Computed values

With PET-OMat-S (machine-learned potential), we obtain for the GaMnNi$_2$(100) surface (space group I4/mmm) (3.8 Å thick) a γ$_{surf}$ of 1.73 J m-2. With PBE, we obtain for the (110) surface of B2 PdCu (space group Pm-3m) (10.7 Å film) a γ$_{surf}$ of 1.38 J m-2.